Simulation summary

With HSE12, we obtain for orthorhombic In3AsSb2 [F222] a calculated E_gap of 0.00 eV.
With vdW-DF, we obtain for tetragonal Ru2ZrSi2 [I4/mmm] a calculated E_gap of 0.00 eV.
With CAM-B3LYP, we obtain for monoclinic Ta2YLaO8 [P2/c] (2/2 SL) (remark: doubtful: differences from other cells or methods may come from unequal k-meshes, smearings or other settings) a calculated E_gap of 8.85 eV.
With HSE06, we obtain for tetragonal InCuMg2Sr [I4mm] a calculated E_gap of 0.00 eV.
Calculations on tetragonal ScAgS2 [I-42d] with HSE12s yield a calculated E_gap of 2.96 eV.
With HSE06, we obtain for orthorhombic GaInAsSb [P2221] a calculated E_gap of 0.22 eV.
Calculations on orthorhombic In3AgSbAsSe2 [Pmm2] (3/3 SL) with r²SCAN yield a calculated E_gap of 0.00 eV.
With LAK, we obtain for rhombohedral RhNaSe2 [R-3m] a calculated E_gap of 1.16 eV.
Calculations on B82-AlZr2 with r²SCAN yield a calculated E_gap of 0.00 eV. As measured, AlZr2 (phase not stated) has a band gap of 0 eV (metallic, no gap).
With PBEsol, we obtain for orthorhombic Sn2Au3Ag3 [Pmm2] (1/1 SL) a calculated E_gap of 0.00 eV.
Calculations on trigonal ordered Ta0.5Nb0.5S2 [P-3m1] (2/2 SL) with HISS yield a calculated E_gap of 0.00 eV.
With TPSS, we obtain for hexagonal CuSrP [P-6m2] a calculated E_gap of 0.00 eV.
Calculations on cubic RuFeSr2O6 [Fm-3m] with HSE06 yield a calculated E_gap of 1.46 eV.
Calculations on hexagonal ZrBaAs2 [P63/mmc] with TM yield a calculated E_gap of 0.00 eV.
With r²SCAN, we obtain for cubic Al3RuLa [Pm-3m] a calculated E_gap of 0.00 eV.
Calculations on trigonal Bi2Zn2Cd [P-3m1] with r2SCAN-L yield a calculated E_gap of 0.00 eV.